DFT results

According to r2SCAN+rVV10, the etch step (*O)2SiF2 + HCl(g) → (*O)SiClF2 + *OH (HCl breaking the Si-O back bond; once the site has reacted with 1 HF) on α-cristobalite SiO$_2$(101) surface with a coverage of 4.9 F/nm² (1.63 nm² supercell) has a Si-Cl distance at the transition state (a bond that the reaction forms) of 2.42 Å, a O-H distance at the transition state (a bond that the reaction forms) of 1.15 Å, a chlorine–hydrogen separation in the transition state for the bond that breaks of 1.60 Å, a silicon–oxygen separation in the transition state for the bond that breaks of 1.77 Å and a TS imaginary frequency (lower bound) of 429 cm^-1. According to r2SCAN+rVV10, the etch step (*Si)2(*SiH)SiH + HCl(g) → (*Si)2SiHCl + *SiH2 (HCl breaking the Si-Si dimer bond; biaxially strained by -2%) on Si(100)-(2×1), with one H on each dimer atom (1.14 nm² cell) has a Si-Cl distance at the transition state (a bond that the reaction forms) of 3.16 Å, a Si-H distance at the transition state (a bond that the reaction forms) of 1.70 Å, a chlorine–hydrogen separation in the transition state for the bond that breaks of 1.94 Å, a TS bond distance of the Si–Si bond cleaved in the reaction of 2.89 Å and a TS imaginary frequency (lower bound) of 588 cm^-1.